First-principles data

r²SCAN gives the (10-10) face of NbC (niobium carbide) (P6_3/mmc) (5.4 Å slab) an electron work function of 3.8 eV. In the lab, NbC (Fm-3m) shows a work function of 3.8 eV.